Crystal  System  Functional  Remark  Total IR absorption intensity of these bonds' stretches in the step's initial state (E-field along the surface normal) [km/mol]
amorphous SiO2 surface model (OH coverage = 4.1 nm⁻²)  those unreacted O-H bonds that were held in place (5 per cell) around the step O-H* + SiMe3(OEt) → O-SiMe3* + EtOH, 1.5 nm² cell  finite-field PBEsol  not checked against measurements; one small patch, and a learned potential made the glass; each bond is taken as a local mode  92